First-principles data

When an O vacancy near the interface of amorphous Al2O3 on amorphous InGaZn4O7 (2.6 Å into the amorphous InGaZn4O7 from interface 2, at a site bonded to 3 In) is calculated with DFT (r2SCAN) (remark: one site in one model; one charge is only metastable; the glass itself may hold the carrier; not converged with the cell's size; a lower structure may be missing; the same calculation in HSE06 missed its lab check), the Et − Ev (+2/+1), a-InGaZn₄O₇ is 1.39 eV and the Et − Ev (+2/0), a-InGaZn₄O₇ is 1.43 eV.
We ran HISS on oxygen-vacancy–nitrogen complex near the interface of an amorphous HfO₂ film on amorphous InGaZn₄O₇ (z = 0.6 Å into amorphous InGaZn₄O₇, with z = 0 at interface 1) (remark: one site in one model; its depth differs with its charge; the same calculation in HSE06 missed its lab check) and found that its Et − Ev (+2/+1), a-InGaZn₄O₇ is 2.23 eV.